Calculated properties

r2SCAN meta-GGA run on CoNi12Ge3 [P4/mmm] finished: ρλ product along the least favorable axis = 36.5 ×10⁻¹⁶ Ω m², transport spin polarization = 36 %
r2SCAN meta-GGA run on ordered Hf0.2Zr0.8Fe [P4/mmm] finished: ρλ product along the least favorable axis = 28.6 ×10⁻¹⁶ Ω m²
r2SCAN meta-GGA run on K2MgZn3F12 [R-3m] finished: ρλ product along the least favorable axis = 125 ×10⁻¹⁶ Ω m², transport spin polarization = -100 %
r2SCAN meta-GGA run on La3Ir2Pt2Ge4 [Immm] finished: ρλ product along the least favorable axis = 36.0 ×10⁻¹⁶ Ω m²
r2SCAN meta-GGA run on Zr3Co6Si5 [Pmmn] finished: ρλ product along the least favorable axis = 143 ×10⁻¹⁶ Ω m², transport spin polarization = 14 %
r2SCAN meta-GGA run on YMn6Ge6 [P6/mmm] finished: ρλ product along the least favorable axis = 92.2 ×10⁻¹⁶ Ω m²
r2SCAN meta-GGA run on Ti6NbBi [Amm2] finished: ρλ product along the least favorable axis = 77.5 ×10⁻¹⁶ Ω m²
r2SCAN meta-GGA run on Co2Ni9Ga [P4/mmm] finished: ρλ product along the least favorable axis = 13.9 ×10⁻¹⁶ Ω m², transport spin polarization = 50 %
r2SCAN meta-GGA run on SrPdP [P63/mmc] finished: ρλ product along the least favorable axis = 160 ×10⁻¹⁶ Ω m²
r2SCAN meta-GGA run on Y2AuC [P63/mmc] finished: ρλ product along the least favorable axis = 32.5 ×10⁻¹⁶ Ω m²
r2SCAN meta-GGA run on LaRu2As2 [P4/nmm] finished: ρλ product along the least favorable axis = 26.0 ×10⁻¹⁶ Ω m²
r2SCAN meta-GGA run on BiZrS2 [C2/c] finished: ρλ product along the least favorable axis = 21.5 ×10⁻¹⁶ Ω m²